With DFT (r2SCAN), we obtain for tetragonal Mn2Pd2Al (I4/mmm) a magnetic moment of 0.0 μB/atom. With r²SCAN+rVV10, we obtain for rhombohedral YSnON (R3m) a magnetic moment of 0.0 μB/atom. Calculations on MoReAlSi3 (P42/mnm) with DFT (r2SCAN) yield a magnetic moment of 0.0 μB/atom. With r²SCAN+rVV10, we obtain for orthorhombic CaLa2ZrSe6 (Pnnm) a magnetic moment of 0.0 μB/atom.